- BeGeN2 [No. 122]: PBEsol elastic constant C13 139.5 GPa, elastic constant C33 343.1 GPa, elastic constant C44 196.0 GPa, Poisson's ratio (Hill average) 0.210, longitudinal speed of sound in a polycrystal 8.939 km/s, transverse speed of sound in a polycrystal 5.416 km/s
- Te2As2Se [No. 166]: PBEsol+D3(BJ) elastic constant C13 44.56 GPa, elastic constant C33 82.21 GPa, elastic constant C44 53.28 GPa, Poisson's ratio (Hill average) 0.244
- TiTaW [No. 156]: PBEsol elastic constant C13 148.9 GPa, elastic constant C33 299.5 GPa, elastic constant C44 84.14 GPa, Poisson's ratio (Hill average) 0.340, longitudinal speed of sound in a polycrystal 4.673 km/s, transverse speed of sound in a polycrystal 2.300 km/s
- MnGaGe [P4/nmm]: r²SCAN elastic constant C13 27.58 GPa, elastic constant C33 191.9 GPa, elastic constant C44 61.68 GPa, largest spin moment on one atom 3.308 μB, Poisson's ratio (Hill average) 0.113, longitudinal speed of sound in a polycrystal 4.128 km/s [measured: ordered moment = 1.66 μB (Cu2Sb type, for Mn, M(I) site)]
- MoRu2Al [P4/mmm]: PBEsol elastic constant C13 216.2 GPa, elastic constant C33 362.0 GPa, elastic constant C44 167.4 GPa, Poisson's ratio (Hill average) 0.288, longitudinal speed of sound in a polycrystal 6.666 km/s, transverse speed of sound in a polycrystal 3.640 km/s
- V6WO12 [No. 148]: PBEsol elastic constant C13 165.4 GPa, elastic constant C33 362.3 GPa, elastic constant C44 100.1 GPa, largest spin moment on one atom 1.525 μB, Poisson's ratio (Hill average) 0.347, longitudinal speed of sound in a polycrystal 7.371 km/s
- PbMn2O6 [P-31m]: PBEsol (remark: not the ground state) elastic constant C13 59.17 GPa, elastic constant C33 87.94 GPa, elastic constant C44 70.02 GPa, largest spin moment on one atom 2.344 μB, Poisson's ratio (Hill average) 0.222, longitudinal speed of sound in a polycrystal 5.260 km/s
- Na2HgSnSe4 [No. 82]: PBEsol elastic constant C13 23.89 GPa, elastic constant C33 21.47 GPa, elastic constant C44 11.24 GPa, Poisson's ratio (Hill average) 0.387, longitudinal speed of sound in a polycrystal 2.625 km/s, transverse speed of sound in a polycrystal 1.127 km/s
- Mn2Ge [No. 189]: r²SCAN elastic constant C13 99.28 GPa, elastic constant C33 138.0 GPa, elastic constant C44 89.16 GPa, largest spin moment on one atom 3.471 μB, Poisson's ratio (Hill average) 0.273, longitudinal speed of sound in a polycrystal 5.368 km/s
- VRhNiZn [P4mm]: PBEsol elastic constant C13 180.7 GPa, elastic constant C33 237.0 GPa, elastic constant C44 122.9 GPa, Poisson's ratio (Hill average) 0.331, longitudinal speed of sound in a polycrystal 5.748 km/s, transverse speed of sound in a polycrystal 2.892 km/s
- V3Mn2Fe [P4/mmm]: PBEsol elastic constant C13 158.3 GPa, elastic constant C33 467.0 GPa, elastic constant C44 92.68 GPa, largest spin moment on one atom 0.556 μB, Poisson's ratio (Hill average) 0.311, longitudinal speed of sound in a polycrystal 7.260 km/s
- BaGaAl [No. 187]: PBEsol elastic constant C13 17.39 GPa, elastic constant C33 64.06 GPa, elastic constant C44 25.03 GPa, Poisson's ratio (Hill average) 0.233, longitudinal speed of sound in a polycrystal 4.060 km/s, transverse speed of sound in a polycrystal 2.394 km/s
- MgY2Ag [P4/mmm]: PBEsol elastic constant C13 40.73 GPa, elastic constant C33 68.43 GPa, elastic constant C44 35.71 GPa, Poisson's ratio (Hill average) 0.280, longitudinal speed of sound in a polycrystal 4.193 km/s, transverse speed of sound in a polycrystal 2.317 km/s
- WPt2Cu [No. 123]: PBEsol elastic constant C13 206.0 GPa, elastic constant C33 335.7 GPa, elastic constant C44 146.5 GPa, Poisson's ratio (Hill average) 0.298, longitudinal speed of sound in a polycrystal 4.747 km/s, transverse speed of sound in a polycrystal 2.544 km/s
- Sn3Br2I4 [No. 164]: rVV10 elastic constant C13 12.90 GPa, elastic constant C33 23.63 GPa, elastic constant C44 7.04 GPa, Poisson's ratio (Hill average) 0.321
- Ca4BiTe2Br [No. 139]: PBEsol elastic constant C13 13.21 GPa, elastic constant C33 67.81 GPa, elastic constant C44 16.09 GPa, Poisson's ratio (Hill average) 0.242, longitudinal speed of sound in a polycrystal 3.721 km/s, transverse speed of sound in a polycrystal 2.170 km/s